compound & symmetry & case & functional & remark & result & experimental value \\
\hline
MnV$_2$ZrO$_6$ & R3 & Ni$_{V}$ center (site 1 of 2), 1 out of 8 & r2SCAN & - & M$_{tot}$ per cell 5 μB; maximum local spin moment 4.266 μB & - \\
CdInSbSe & R3m & - & TASK & - & electron effective mass 0.08 m0 & - \\
Al$_5$Si & P31m & Sb$_{Si}$ center, 1 out of 12 & r2SCAN+SOC & - & DOS near E$_F$ (about ±0.4 eV) 0.401 states/eV per atom & - \\
strontium diphosphate & C2/m & - & vdW-DF-C09 & - & computed E$_g$ 4.92 eV & - \\
Fe$_3$Ir & Pmmn & (100) surface, 4.0 Å thick & HSE06 & - & magnetic moment per atom 2.59 μB/atom & - \\
tin(IV) sulfide & C2/m & - & r2SCAN+D3(BJ) & - & volume per atom 23.0 A^3/atom & - \\
ordered Cd$_{0.5}$Zn$_{0.5}$Se$_{0.75}$Te$_{0.25}$ & C2 & - & PET-OMAD-S (machine-learned potential) & - & bulk modulus 53 GPa & - \\
Ni3PtSi4 & Pm & - & PET-OMat-S (machine-learned potential) & - & shear modulus (VRH average) 66.80 GPa; Young's modulus (Voigt–Reuss–Hill average) 176.8 GPa; mixing enthalpy with respect to Pnma NiSi and Pnma PtSi 8.245 meV atom⁻¹; ν$_{VRH}$ 0.324; longitudinal wave speed c$_L$ in a polycrystal 5.756 km s⁻¹; v$_t$ (polycrystal) 2.938 km s⁻¹ & - \\
orthorhombic perovskite bismuth indate & Pna2$_1$ & (010) surface, 11.3 Å thick & HSEsol & - & E$_{vac}$ − E$_{CBM}$ 2.71 eV & - \\
YScZn$_6$ & P4/mmm & v$_{Zn}^{×}$ center (next to 2 Sc, 4 Y and 8 Zn), 32 atoms/cell & HSE06 & - & DOS near E$_F$ (about ±0.4 eV) 0.265 states/eV per atom & - \\
LaPSe & Pnma & - & PET-OMAD-S+D3(BJ) (machine-learned potential) & - & bulk modulus 53 GPa & - \\
NbSn2S6 & C2/m & sheet, 1 layer & HISS & - & computed E$_g$ 0.00 eV & - \\
CoNi$_3$Ge$_2$Si$_2$ & Amm2 & Pt$_{Co}$ center, 1 out of 4 & r2SCAN & - & a 3.266 Å; cell parameter along the b axis 6.335 Å; c lattice constant 9.486 Å; doped-site bond distance d$_{avg}$, averaged over the 6 nearest neighbours 2.505 Å; atomic volume change ΔΩ/Ω$_0$ 2.028 % & - \\
diarsenic trioxide & C2 & isolated sheet, 1-layer & LDA & - & electron effective mass 2.55 m0 & - \\
Ni8Sn2Sb & Immm & - & r2SCAN+rVV10 & - & formation energy from the elements -0.11 eV atom⁻¹ & - \\
Mg3Y3Pd2Au & P-62m & (10-10) surface, 19.3 Å film & PBEsol & - & DOS near E$_F$ (about ±0.2 eV) 0.823 states/eV per atom & - \\
AgInSeTe & R3m & - & LDA & - & DOS near E$_F$ (about ±0.2 eV) 0.292 states/eV per atom; mean magnitude of the group velocity on the Fermi surface 3.189 10⁵ m/s & - \\
CaAu$_2$Si$_2$ & I4/mmm & v$_{Au}^{×}$ center, 25-site supercell, all Δμ = 0 relative to the elemental phases & rev-vdW-DF2 & doubtful: it includes the strain energy of another functional's geometry & ΔE$_f$ 0.95 eV & - \\
VSiSb & P4/nmm & neutral Si-on-Sb antisite, 24-atom cell, from the pure elements & PET-MAD-S 1.6 (machine-learned potential) & - & ΔE$_f$ 0.07 eV & - \\
MgGa$_5$ & R32 & v$_{Ga}^{×}$ center (next to 10 Ga and 2 Mg), 24 atoms/cell & HISS & - & DOS near E$_F$ (about ±0.4 eV) 0.322 states/eV per atom & - \\
Sr$_3$Pd & Cmcm & O$_{i}^{×}$ center, 24 atoms/cell & r2SCAN & - & maximum host-atom displacement 0.499 Å & - \\
thallous oxide & R$\bar{3}$m & isolated sheet, 4L & r2SCAN+rVV10 & - & E$_{vac}$ − E$_{CBM}$ 3.85 eV & - \\
Nb2Mo3 & P4/mmm & - & PET-OMAD-S (machine-learned potential) & - & C$_{44}$ 50.64 GPa; ν$_{VRH}$ 0.357; longitudinal wave speed c$_L$ in a polycrystal 5.564 km s⁻¹; v$_t$ (polycrystal) 2.624 km s⁻¹; θ$_D$ from the mean sound velocity 348.2 K & Nb0.4Mo0.6 (alloy, bcc, Im-3m): Debye temperature = 429.4 K (calorimetric) \\
Rb$_4$IrO$_4$ & C2/m & - & r2SCAN & doubtful: two programs disagree under PBEsol & magnetic moment per atom 0.33 μB/atom & - \\